Calculated properties

formula & space group & system & method & remark & result \\
\hline
monoclinic CoMoS$_{2}$Se$_{2}$ & Cm, monoclinic & - & rev-vdW-DF2 & - & density of electronic states g(E) within roughly 0.2 eV on either side of the Fermi level 0.680 states/eV per atom \\
L12 PtNi$_{3}$(111) surface & - & 6.2 Å film & GGA-PBEsol & - & density of electronic states g(E) within roughly 0.2 eV on either side of the Fermi level 1.836 states/eV per atom; spin polarization near E$_{F}$ -72.18 %; largest on-site spin moment 0.765 μB \\
HfTaTe4 & P2/m & - & r2SCAN+rVV10 & - & density of electronic states g(E) within roughly 0.2 eV on either side of the Fermi level 0.454 states/eV per atom \\
hexagonal SiC(10$\bar{1}$0) surface & P6$_{3}$/mmc, hexagonal & 9.9 Å film & DFT-LDA & - & density of electronic states g(E) within roughly 0.2 eV on either side of the Fermi level 0.414 states/eV per atom \\
Ti2AuCu & P4mm & (110) surface, 6.8 Å film & GGA-PBEsol & - & density of electronic states g(E) within roughly 0.2 eV on either side of the Fermi level 1.047 states/eV per atom \\
PtCoGeSi & P4mm & (110) surface, 7.0 Å film & DFT-LDA & - & density of electronic states g(E) within roughly 0.2 eV on either side of the Fermi level 0.657 states/eV per atom \\
orthorhombic TiAl$_{2}$(010) surface & Cmmm, orthorhombic & 18.2 Å film & r²SCAN & - & density of electronic states g(E) within roughly 0.2 eV on either side of the Fermi level 0.428 states/eV per atom \\
NiSi & - & slab cut parallel to the (001) plane, about 11 Å thick, with Pt for the outermost Ni & DFT-LDA & - & density of electronic states g(E) within roughly 0.2 eV on either side of the Fermi level 0.327 states/eV per atom \\
φ-AgIn2 & I4/mcm & (101) surface, 6.5 Å film & GGA-PBEsol & doubtful & density of electronic states g(E) within roughly 0.2 eV on either side of the Fermi level 0.471 states/eV per atom \\
tetragonal Fe$_{2}$CoNi(110) surface & P4/mmm, tetragonal & 6.1 Å film & BLYP & doubtful: the cells may differ in a second way, such as a distortion that only some of them made, so their differences needn't come from the stated change & density of electronic states g(E) within roughly 0.2 eV on either side of the Fermi level 0.936 states/eV per atom; spin polarization near E$_{F}$ -71.07 % \\
cubic In(111) surface & Im$\bar{3}$m, cubic & 18.7 Å film & r2SCAN+rVV10 & doubtful & density of electronic states g(E) within roughly 0.2 eV on either side of the Fermi level 0.338 states/eV per atom \\
Ti2Ni2GeSi & Pmn21 & (100) surface, 5.6 Å film & GGA-PBE & - & density of electronic states g(E) within roughly 0.2 eV on either side of the Fermi level 1.294 states/eV per atom \\
rhombohedral BiRuO$_{3}$ & R3c, rhombohedral & - & GGA-PBE & - & density of electronic states g(E) within roughly 0.2 eV on either side of the Fermi level 0.696 states/eV per atom; modulus of rigidity (Hill average) 51.84 GPa; Hill-averaged Young's modulus 138.5 GPa; C$_{11}$ 264.6 GPa; C$_{12}$ 186.5 GPa; C$_{13}$ 97.18 GPa \\
rhombohedral CoPtSi$_{4}$(11$\bar{2}$0) surface & R$\bar{3}$m, rhombohedral & 3.9 Å film & GGA-PBEsol & - & density of electronic states g(E) within roughly 0.2 eV on either side of the Fermi level 0.490 states/eV per atom \\
rock-salt TiN(001) surface & Fm$\bar{3}$m, cubic & 10.5 Å film & GGA-PBE & - & density of electronic states g(E) within roughly 0.2 eV on either side of the Fermi level 0.418 states/eV per atom \\
Al & - & slab cut parallel to the (10$\bar{1}$0) plane, about 7 Å thick & GGA-PBE & - & density of electronic states g(E) within roughly 0.2 eV on either side of the Fermi level 0.444 states/eV per atom \\